Cu2CdSiSeS3 (Pmn21)
functional: DFT-r2SCAN
magnetic moment per atom: 0.00 Bohr magnetons per atom

Ta2Sn (I4/mmm)
functional: DFT-r2SCAN
magnetic moment per atom: 0.00 Bohr magnetons per atom

GeSCl2 (Pnna)
functional: DFT-r2SCAN
magnetic moment per atom: 0.00 Bohr magnetons per atom

MgGeTeO6 (P-31c)
functional: r2SCAN+rVV10
magnetic moment per atom: 0.00 Bohr magnetons per atom

LiIr4Al3 (Im-3m)
functional: DFT-r2SCAN
magnetic moment per atom: 0.00 Bohr magnetons per atom

Y2FeCo2 (Immm)
functional: DFT-r2SCAN
magnetic moment per atom: 0.00 Bohr magnetons per atom

Ge2As2Te5 (P-3m1)
functional: r2SCAN+D4
magnetic moment per atom: 0.00 Bohr magnetons per atom

beta-SnSe
functional: optB86b-vdW
magnetic moment per atom: 0.00 Bohr magnetons per atom

K5Br4Cl (R-3m)
functional: r2SCAN+rVV10
magnetic moment per atom: 0.00 Bohr magnetons per atom

NbCoSn half-Heusler
functional: r2SCAN+rVV10
magnetic moment per atom: 0.00 Bohr magnetons per atom

Ag4SnSe5 (I4/m)
functional: r2SCAN+rVV10
magnetic moment per atom: 0.00 Bohr magnetons per atom

stage-2 lithiated graphite (LiC12)
functional: r2SCAN+D4
magnetic moment per atom: 0.00 Bohr magnetons per atom

CaMg14FeO16 (Pmmm)
functional: r2SCAN+U+rVV10
magnetic moment per atom: 0.00 Bohr magnetons per atom

La3Pt4In4 (Immm)
functional: DFT-r2SCAN
magnetic moment per atom: 0.00 Bohr magnetons per atom

Y4N3 (R-3m)
functional: DFT-r2SCAN
remark: the magnetic order is undecided
magnetic moment per atom: 0.03 Bohr magnetons per atom

TlNdTe4 (P4/nbm)
functional: HSE06+D3
remark: 4f moments left out
magnetic moment per atom: 0.00 Bohr magnetons per atom

BaFe3As3 (P21/m)
functional: DFT-r2SCAN
remark: the magnetic order is undecided
magnetic moment per atom: 1.10 Bohr magnetons per atom

Pd3Tl2SeS (R3m)
functional: DFT-r2SCAN
magnetic moment per atom: 0.00 Bohr magnetons per atom

wurtzite-derived Zn2PN3
functional: r2SCAN+rVV10
magnetic moment per atom: 0.00 Bohr magnetons per atom

SmMnSbO (P4/nmm)
functional: DFT-r2SCAN
remark: 4f moments left out
magnetic moment per atom: 0.00 Bohr magnetons per atom

FeIr3Al4 (P4/mmm)
functional: DFT-r2SCAN
magnetic moment per atom: 0.00 Bohr magnetons per atom

AlBO3 (Cc)
functional: DFT-r2SCAN
magnetic moment per atom: 0.00 Bohr magnetons per atom

Re3Ni (Pm-3m)
functional: DFT-r2SCAN
magnetic moment per atom: 0.00 Bohr magnetons per atom

Ba24W7TeO48 (Fm-3m)
functional: DFT-HSE06
magnetic moment per atom: 0.00 Bohr magnetons per atom